DFT results

We ran PBE0 on CdPO2Cl (space group P21/m) and found that its computed E<sub>g</sub>^dir is 4.077 eV.

When Zr<sub>2</sub>W<sub>3</sub>N<sub>5</sub> (space group #187) is calculated with LDA (VWN), the DOS within ~0.2 eV of E<sub>F</sub> is 0.298 states/eV per atom.

When Sr<sub>2</sub>CuSi (space group #38) is calculated with vdW-DF3-opt1, the computed energy gap is 0.00 eV.

We ran DFT-r2SCAN on MgCdSn2P2As2 (space group P1) (+3% uniaxial strain along [100], other dimensions held) and found that its lowest zone-center optical phonon frequency (negative if imaginary) is 63.53 1/cm.

When Mo<sub>3</sub>WO<sub>12</sub> (space group #8) (at 4 GPa) is calculated with DFT-PBEsol, the mean atomic volume is 13.6 A^3/atom.

We ran MS2 on LaSnO (space group #129) and found that its mean atomic volume is 22.9 A^3/atom.

When TiRu<sub>2</sub>P<sub>2</sub> (space group #139) is calculated with DFT-PBEsol, the mean atomic volume is 13.9 A^3/atom.

We ran DFT (LDA) on Al3BP4 (space group Pmm2) and found that its mean atomic volume is 17.6 A^3/atom.

When MgAgCl<sub>3</sub> (space group #162) is calculated with DFT-r2SCAN, the mean atomic volume is 23.2 A^3/atom.

We ran PET-OMat-S+D3(BJ) (machine-learned potential) on Li3Zr3PdPt2Ga3 (space group Imm2) and found that its K<sub>0</sub> is 135 GPa.

We ran DFT-HSE06 on CaBa<sub>3</sub> (space group #225) and found that its DOS within ~0.2 eV of E<sub>F</sub> is 1.305 states/eV per atom and its ⟨v<sub>F</sub>⟩ is 2.418 10⁵ m/s.

When CdSiF6 (space group R-3) is calculated with DFT-PBEsol, the mean atomic volume is 12.7 A^3/atom.

When SrTi<sub>2</sub>Pt<sub>2</sub> (space group #139) is calculated with PET-OMat-S (machine-learned potential), the single-crystal elastic constant C44 is 37.38 GPa, the isotropic Poisson ratio (VRH) is 0.323, the longitudinal wave speed c<sub>L</sub> in a polycrystal is 4.092 km/s, the isotropic aggregate V<sub>S</sub> is 2.094 km/s and the θ<sub>D</sub>^el is 252.0 K.

We ran rVV10+SOC on MnCoSe<sub>2</sub> (space group #115) (remark: doubtful) and found that its magnetization M is 0.36 Bohr magnetons per atom.

We ran DFT-PBEsol on Y<sub>2</sub>LuAlS<sub>6</sub> (space group #146) (remark: without LO-TO splitting) and found that its highest phonon wavenumber at q = 0 (without LO–TO splitting) is 339 1/cm.

When BaCaAu<sub>2</sub>Ag<sub>2</sub> (space group #164) (at 2 GPa) is calculated with DFT-HSE06 (remark: without LO-TO splitting), the highest phonon wavenumber at q = 0 (without LO–TO splitting) is 180 1/cm.

We ran optPBE-vdW on RbNiSbF<sub>6</sub> (space group #143) and found that its magnetization M is 0.22 Bohr magnetons per atom.

When Sn<sub>2</sub>Bi<sub>2</sub>Te<sub>5</sub> (space group #8) is calculated with N12, the mean atomic volume is 34.8 A^3/atom.

We ran DFT-r2SCAN on In3N2P (space group P3m1) (+1% uniaxial strain along [11-20]) and found that its mean atomic volume is 18.6 A^3/atom.

When VCdI4 (space group C2/m) is calculated with rVV10, the K<sub>0</sub> is 22 GPa.

We ran DFT-HSE06 on MgCd<sub>2</sub>S<sub>2</sub>Se (space group #1) and found that its computed E<sub>g</sub>^dir is 1.280 eV.

As measured, unstrained MnTe (NiAs type, P63/mmc) has an ordered moment of 5 μB (for Mn). When zinc-blende MnTe (on the lattice of MgTe) is calculated with TM, the largest local magnetic moment (spin contribution) is 4.414 μ_B.

We ran evGW0@r²SCAN on Cd<sub>3</sub>MgS<sub>3</sub>Te (space group #160) and found that its computed energy gap is 2.22 eV.

We ran PET-OMat-S (machine-learned potential) on Pt<sub>6</sub>AgSb (space group #225) (remark: without LO-TO splitting) and found that its highest phonon wavenumber at q = 0 (without LO–TO splitting) is 189 1/cm.